Within r2SCAN+rVV10, a free-standing (101) slab of tetragonal (P42/nmc) Hf0.5Zr0.5O2 with 5 cation layers (orientation given in the axes of a 3.6 × 3.6 × 5.2 Å cell, Hf planes alternating with Zr planes, 3 H2O per surface, in-plane cell area 45 Å²) (remark: not checked against measurements; it may have no barrier to the lower form; sensitive to the arrangement of H; only metastable) is found to have an average nearest-neighbour bond length in cation plane 1 starting from the higher-vacuum-level face of 2.112 Å, an average nearest-neighbour bond length in cation plane 2 starting from the higher-vacuum-level face of 2.132 Å, an average nearest-neighbour bond length in cation plane 3 starting from the higher-vacuum-level face of 2.141 Å, an average nearest-neighbour bond length in cation plane 4 starting from the higher-vacuum-level face of 2.134 Å and an average nearest-neighbour bond length in cation plane 5 starting from the higher-vacuum-level face of 2.113 Å.

Mg+Ta co-substituted ZrO2 with the tetragonal P42/nmc structure (cation-site fractions: 3.12% Mg, 6.25% Ta) (stress-free, Zr29Ta2MgO64 SQS supercell, one configuration) was studied in hybrid DFT (HSE06) (remark: the same calculation in r2SCAN+rVV10 missed its lab check; functionals disagree widely), where its average low-frequency dielectric constant at constant strain equals 67.4, its smallest principal component of the clamped static dielectric tensor equals 19.0, its intermediate principal value of the clamped static dielectric tensor equals 81.0 and its largest principal low-frequency dielectric constant, clamped (fixed strain) equals 102.1.